First-principles data

[DFT-r2SCAN] In-Ga-Zn oxide (amorphous, 1:1:2 metal atomic ratio), In atom (bonded to 5 O and 1 H; to 5 O without the defect; 1.85 Å from the defect) at an O vacancy holding two H (charge 0; as two H on metals; the missing O was bonded to 2 In and 2 Zn; nearest metals Zn at 2.1 Å, Zn at 2.2 Å, In at 2.2 Å, In at 2.5 Å and Zn at 3.5 Å) (remark: not checked against measurements; a learned potential made the glass; with the core hole its sign may differ): initial-state chemical shift of the In 1s binding energy from its mean in the defect-free film = 0.09 eV, initial-state In 1s core-level shift (CLS) from the same atom's binding energy in the pristine structure = -0.05 eV
[DFT-r2SCAN] In-Ga-Zn oxide (amorphous, 10:1:1 metal atomic ratio), In atom (neighbours O at 2.10, 2.12, 2.18, 2.22, 2.28 and 2.43 Å; nearest metal Zn at 3.14 Å), defect-free, quenched sample 3 (remark: not checked against measurements; a learned potential made the glass): initial-state chemical shift of the In 1s binding energy from its mean in the defect-free film = 0.04 eV
[DFT-r2SCAN] InGaZnO4 in the amorphous phase, In atom (bonded to 5 O; to 6 O without the defect; 2.54 Å from the defect) at an O vacancy holding one H (charge +1; as H on metal; the missing O was bonded to 3 In and 1 Zn; nearest metals Zn at 1.8 Å, In at 2.2 Å, In at 2.3 Å, In at 2.5 Å and Zn at 3.0 Å) (remark: not checked against measurements; a learned potential made the glass; without the cell's charged background, about 0.2 eV higher per unit of positive charge; with the core hole its sign may differ): initial-state chemical shift of the In 1s binding energy from its mean in the defect-free film = 0.28 eV, initial-state In 1s core-level shift (CLS) from the same atom's binding energy in the pristine structure = 0.26 eV
[DFT-r2SCAN] indium zinc oxide (amorphous, 1 In per 1 Zn), In atom (with a share of the trapped electrons; neighbours O at 2.10, 2.13, 2.19 and 2.21 Å; nearest metal Zn at 2.91 Å; 2.13 Å from the defect) at an O vacancy holding one H (charge -1; as H on metal; the missing O was bonded to 4 In; nearest metals In at 1.9 Å, In at 2.1 Å, In at 2.3 Å, In at 2.6 Å and Zn at 3.1 Å) (remark: not checked against measurements; a learned potential made the glass; it may ionize in a larger cell; metals trap two of the electrons, and in HSE06 such forms are almost never as stable as charge +1; without the cell's charged background, about 0.2 eV higher per unit of positive charge; with the core hole its sign may differ): initial-state chemical shift of the In 1s binding energy from its mean in the defect-free film = 0.41 eV, initial-state In 1s core-level shift (CLS) from the same atom's binding energy in the pristine structure = 0.07 eV
[DFT-r2SCAN] amorphous In-Zn oxide (In:Zn = 2:1), In atom (bonded to 6 O; 2.75 Å from the defect) at interstitial H (charge +1; as a hydroxyl; nearest metals Zn at 2.3 Å, In at 2.6 Å, In at 2.7 Å, In at 2.8 Å and In at 2.8 Å) (remark: not checked against measurements; a learned potential made the glass; without the cell's charged background, about 0.2 eV higher per unit of positive charge; with the core hole its sign may differ): initial-state chemical shift of the In 1s binding energy from its mean in the defect-free film = 0.07 eV, initial-state In 1s core-level shift (CLS) from the same atom's binding energy in the pristine structure = 0.20 eV
[DFT-r2SCAN] amorphous In-Ga-Zn oxide (In:Ga:Zn = 3:1:2), In atom (bonded to 6 O; 3.56 Å from the defect) at an O vacancy (charge 0; the missing O was bonded to 3 In and 1 Zn; nearest metals Zn at 1.5 Å, In at 2.0 Å, In at 2.4 Å, In at 2.7 Å and In at 3.4 Å) (remark: not checked against measurements; a learned potential made the glass; includes a lasting rearrangement of the glass; with the core hole its sign may differ): initial-state chemical shift of the In 1s binding energy from its mean in the defect-free film = 0.05 eV, initial-state In 1s core-level shift (CLS) from the same atom's binding energy in the pristine structure = -0.11 eV
[DFT-r2SCAN] indium gallium oxide (amorphous, 1 In per 5 Ga), In atom (with a share of the trapped electrons; neighbours O at 2.19, 2.24, 2.25 and 2.55 Å; nearest metal Ga at 2.64 Å; 3.01 Å from the defect) at interstitial H (charge -1; as a hydroxyl; nearest metals Ga at 2.5 Å, In at 2.5 Å, Ga at 2.5 Å, Ga at 2.8 Å and In at 2.9 Å) (remark: not checked against measurements; a learned potential made the glass; metals trap two of the electrons, and in HSE06 such forms are almost never as stable as charge +1; without the cell's charged background, about 0.2 eV higher per unit of positive charge; with the core hole its sign may differ): initial-state chemical shift of the In 1s binding energy from its mean in the defect-free film = 0.12 eV, initial-state In 1s core-level shift (CLS) from the same atom's binding energy in the pristine structure = 0.26 eV
[DFT-r2SCAN] In-Ga-Zn oxide (amorphous, 3:2:1 metal atomic ratio), In atom (bonded to 5 O; 3.48 Å from the defect) at an O vacancy (charge 0; the missing O was bonded to 2 In and 2 Ga; nearest metals In at 2.1 Å, In at 2.1 Å, Ga at 2.1 Å, Ga at 2.4 Å and In at 3.5 Å) (remark: not checked against measurements; a learned potential made the glass; with the core hole its sign may differ): initial-state chemical shift of the In 1s binding energy from its mean in the defect-free film = -0.26 eV, initial-state In 1s core-level shift (CLS) from the same atom's binding energy in the pristine structure = -0.02 eV
[DFT-r2SCAN] In-Ga-Zn oxide (amorphous, 2:1:1 metal atomic ratio), In atom (bonded to 5 O; to 6 O without the defect; 2.41 Å from the defect) at an O vacancy (charge +2; the missing O was bonded to 2 In and 1 Zn; nearest metals In at 2.2 Å, Zn at 2.4 Å, In at 2.4 Å, In at 3.1 Å and Zn at 3.2 Å) (remark: not checked against measurements; a learned potential made the glass; without the cell's charged background, about 0.2 eV higher per unit of positive charge; with the core hole its sign may differ): initial-state chemical shift of the In 1s binding energy from its mean in the defect-free film = -0.07 eV, initial-state In 1s core-level shift (CLS) from the same atom's binding energy in the pristine structure = 0.19 eV
[DFT-r2SCAN] amorphous In-Ga-Zn oxide (In:Ga:Zn = 1:2:1), In atom (bonded to 5 O; 2.56 Å from the defect) at interstitial H (charge -1; as H on metal; nearest metals Zn at 1.7 Å, In at 2.0 Å, In at 2.6 Å, Zn at 3.0 Å and Ga at 3.1 Å) (remark: not checked against measurements; a learned potential made the glass; usually not the lowest form at this charge; without the cell's charged background, about 0.2 eV higher per unit of positive charge; with the core hole its sign may differ): initial-state chemical shift of the In 1s binding energy from its mean in the defect-free film = 0.02 eV, initial-state In 1s core-level shift (CLS) from the same atom's binding energy in the pristine structure = -0.06 eV
[DFT-r2SCAN] In-Ga-Zn oxide (amorphous, 3:1:1 metal atomic ratio), In atom (bonded to 5 O and 1 H; to 6 O without the defect; 2.06 Å from the defect) at an O vacancy holding one H (charge +1; as H on metal; the missing O was bonded to 3 In and 1 Ga; nearest metals Ga at 1.7 Å, In at 2.3 Å, In at 2.6 Å, In at 2.7 Å and In at 3.3 Å) (remark: not checked against measurements; a learned potential made the glass; without the cell's charged background, about 0.2 eV higher per unit of positive charge; with the core hole its sign may differ): initial-state chemical shift of the In 1s binding energy from its mean in the defect-free film = -0.10 eV, initial-state In 1s core-level shift (CLS) from the same atom's binding energy in the pristine structure = 0.17 eV
[DFT-r2SCAN] In-Ga-Zn oxide (amorphous, 2:1:3 metal atomic ratio), In atom (neighbours O at 1.99, 2.03, 2.10 and 2.13 Å; nearest metal Zn at 3.16 Å; 2.36 Å from the defect) at an O vacancy (charge +2; the missing O was bonded to 1 In, 1 Ga and 2 Zn; nearest metals Zn at 2.1 Å, Zn at 2.2 Å, In at 2.4 Å, Ga at 2.5 Å and In at 3.0 Å) (remark: not checked against measurements; a learned potential made the glass; without the cell's charged background, about 0.2 eV higher per unit of positive charge; with the core hole its sign may differ): initial-state chemical shift of the In 1s binding energy from its mean in the defect-free film = 0.07 eV, initial-state In 1s core-level shift (CLS) from the same atom's binding energy in the pristine structure = 0.76 eV
[DFT-r2SCAN] In-Ga-Zn oxide (amorphous, 4:1:1 metal atomic ratio), In atom (bonded to 5 O; to 6 O without the defect; 2.43 Å from the defect) at an O vacancy holding one H (charge +1; as H on metal; the missing O was bonded to 3 In and 1 Zn; nearest metals In at 2.0 Å, In at 2.2 Å, Zn at 2.3 Å, In at 2.4 Å and Zn at 3.2 Å) (remark: not checked against measurements; a learned potential made the glass; without the cell's charged background, about 0.2 eV higher per unit of positive charge; with the core hole its sign may differ): initial-state chemical shift of the In 1s binding energy from its mean in the defect-free film = 0.14 eV, initial-state In 1s core-level shift (CLS) from the same atom's binding energy in the pristine structure = 0.31 eV
[DFT-r2SCAN] amorphous In-Ga oxide (In:Ga = 2:1), In atom (bonded to 5 O and 1 H; to 5 O without the defect; 2.43 Å from the defect) at interstitial H (charge -1; as H on metal; nearest metals In at 1.9 Å, In at 2.0 Å, In at 2.4 Å, Ga at 2.7 Å and Ga at 3.2 Å) (remark: not checked against measurements; a learned potential made the glass; usually not the lowest form at this charge; without the cell's charged background, about 0.2 eV higher per unit of positive charge; with the core hole its sign may differ): initial-state chemical shift of the In 1s binding energy from its mean in the defect-free film = -0.19 eV, initial-state In 1s core-level shift (CLS) from the same atom's binding energy in the pristine structure = 0.09 eV
[DFT-r2SCAN] In-Ga-Zn oxide (amorphous, 2:2:1 metal atomic ratio), In atom (bonded to 4 O; 3.78 Å from the defect) at interstitial H (charge -1; as H on metal; nearest metals In at 1.7 Å, In at 3.1 Å, In at 3.2 Å, Ga at 3.4 Å and Ga at 3.5 Å) (remark: not checked against measurements; a learned potential made the glass; usually not the lowest form at this charge; includes a lasting rearrangement of the glass; without the cell's charged background, about 0.2 eV higher per unit of positive charge; with the core hole its sign may differ): initial-state chemical shift of the In 1s binding energy from its mean in the defect-free film = -0.12 eV, initial-state In 1s core-level shift (CLS) from the same atom's binding energy in the pristine structure = -0.01 eV
[DFT-r2SCAN] amorphous In-Ga oxide (In:Ga = 3:1), In atom (bonded to 6 O; 3.46 Å from the defect) at interstitial H (charge -1; as H on metal; nearest metals In at 1.8 Å, In at 2.1 Å, In at 3.1 Å, In at 3.5 Å and In at 3.7 Å) (remark: not checked against measurements; a learned potential made the glass; usually not the lowest form at this charge; without the cell's charged background, about 0.2 eV higher per unit of positive charge; with the core hole its sign may differ): initial-state chemical shift of the In 1s binding energy from its mean in the defect-free film = 0.35 eV, initial-state In 1s core-level shift (CLS) from the same atom's binding energy in the pristine structure = -0.09 eV
[DFT-r2SCAN] amorphous In-Ga-Zn oxide (In:Ga:Zn = 4:2:3), In atom (bonded to 6 O; 3.28 Å from the defect) at interstitial H (charge -1; as a hydroxyl; nearest metals In at 2.4 Å, In at 2.5 Å, Ga at 2.9 Å, Ga at 2.9 Å and In at 3.1 Å) (remark: not checked against measurements; a learned potential made the glass; it may ionize in a larger cell; metals trap two of the electrons, and in HSE06 such forms are almost never as stable as charge +1; includes a lasting rearrangement of the glass; without the cell's charged background, about 0.2 eV higher per unit of positive charge; with the core hole its sign may differ): initial-state chemical shift of the In 1s binding energy from its mean in the defect-free film = 0.16 eV, initial-state In 1s core-level shift (CLS) from the same atom's binding energy in the pristine structure = 0.32 eV
[DFT-r2SCAN] indium zinc oxide (amorphous, 1 In per 5 Zn), In atom (bonded to 5 O; 3.39 Å from the defect) at an O vacancy holding one H (charge +1; as H on metal; the missing O was bonded to 3 In; nearest metals In at 2.1 Å, In at 2.2 Å, In at 2.9 Å, In at 3.5 Å and Zn at 3.6 Å) (remark: not checked against measurements; a learned potential made the glass; without the cell's charged background, about 0.2 eV higher per unit of positive charge; with the core hole its sign may differ): initial-state chemical shift of the In 1s binding energy from its mean in the defect-free film = -0.07 eV, initial-state In 1s core-level shift (CLS) from the same atom's binding energy in the pristine structure = 0.01 eV
[DFT-r2SCAN] In-Ga-Zn oxide (amorphous, 5:1:6 metal atomic ratio), In atom (bonded to 4 O; to 5 O without the defect; 2.28 Å from the defect) at an O vacancy (charge 0; the missing O was bonded to 2 In and 2 Zn; nearest metals In at 1.6 Å, Zn at 1.8 Å, Zn at 2.1 Å, In at 2.3 Å and Ga at 3.7 Å) (remark: not checked against measurements; a learned potential made the glass; with the core hole its sign may differ): initial-state chemical shift of the In 1s binding energy from its mean in the defect-free film = -0.01 eV, initial-state In 1s core-level shift (CLS) from the same atom's binding energy in the pristine structure = 0.41 eV
[DFT-r2SCAN] In-Ga-Zn oxide (amorphous, 5:1:3 metal atomic ratio), In atom (bonded to 6 O; 3.36 Å from the defect) at interstitial H (charge -1; as H on metal; nearest metals In at 1.8 Å, In at 2.1 Å, Zn at 2.3 Å, In at 3.2 Å and In at 3.3 Å) (remark: not checked against measurements; a learned potential made the glass; usually not the lowest form at this charge; includes a lasting rearrangement of the glass; without the cell's charged background, about 0.2 eV higher per unit of positive charge; with the core hole its sign may differ): initial-state chemical shift of the In 1s binding energy from its mean in the defect-free film = -0.20 eV, initial-state In 1s core-level shift (CLS) from the same atom's binding energy in the pristine structure = -0.06 eV
[DFT-r2SCAN] amorphous In-Zn oxide (In:Zn = 5:1), In atom (bonded to 5 O; 3.47 Å from the defect) at an O vacancy holding one H (charge +1; as H on metal; the missing O was bonded to 3 In; nearest metals In at 2.1 Å, In at 2.3 Å, In at 2.5 Å, In at 3.1 Å and In at 3.2 Å) (remark: not checked against measurements; a learned potential made the glass; without the cell's charged background, about 0.2 eV higher per unit of positive charge; with the core hole its sign may differ): initial-state chemical shift of the In 1s binding energy from its mean in the defect-free film = 0.30 eV, initial-state In 1s core-level shift (CLS) from the same atom's binding energy in the pristine structure = 0.03 eV